Computed values

With r²SCAN, we obtain for vacancy-mediated migration of Be in IrSi (Pnma) (on Si's site, paired with a vacancy of Si, axes b < a < c) a Bader charge of Be in the lowest-energy configuration of 1.60 e, a magnetic moment of Be in the lowest-energy state of 0 Bohr magnetons, a defect-induced volume change upon relaxation, lowest-energy state of -8.5 Å3, a minimum Be-Ir distance in the ground state of 2.38 Å and a minimum Be-Si distance in the ground state of 2.63 Å.